When TiAg2Cu2Te4 (space group C2, no. 5) is calculated with GAM, the median ħω of optical transitions is 2.784 eV and the Cu4TiTe4–Ag4TiTe4 mixing energy (I-42m endmembers as reference) is 2.783 meV/atom. We ran HSE06 on Sc2SiGeO7 (space group Imma, no. 74) and found that its median ħω of optical transitions is 10.83 eV. When SnBi2O5 (space group Cmc2_1, no. 36) is calculated with GW (G0W0@HSE06), the median ħω of optical transitions is 8.319 eV. We ran mBJ on ordered Al0.5Ga0.5GeS3 (space group P312, no. 149) and found that its median ħω of optical transitions is 6.578 eV. We ran TASK on NaSbSeS (space group P2/m, no. 10) and found that its median ħω of optical transitions is 4.435 eV. We ran HSE06 on Bi2CaLi4 (space group C2/m, no. 12) and found that its median ħω of optical transitions is 3.468 eV. We ran DSH on Te2SeSO8 (space group Cm) and found that its median ħω of optical transitions is 8.981 eV. We ran PBEsol on Ag3TeSe2SF (space group Cm) and found that its median ħω of optical transitions is 3.231 eV and its Ag3TeS3F–Ag3TeSe3F mixing energy (R3m endmembers as reference) is 1.074 meV/atom. When cadmium pyroniobate (space group C2/m, no. 12) is calculated with HSE06, the median ħω of optical transitions is 8.922 eV. When ordered LaBiO2I1.5Br0.5 (space group I4mm, no. 107) is calculated with HSE06+D3, the median ħω of optical transitions is 7.036 eV and the LaBiO2I2–LaBiO2Br2 mixing energy (P4mm endmembers as reference) is 9.954 meV/atom. When ramsdellite titanium dioxide is calculated with LDA, the median ħω of optical transitions is 5.308 eV. When ScBi3O6 (space group R-3, no. 148) is calculated with PBEsol, the median ħω of optical transitions is 5.474 eV.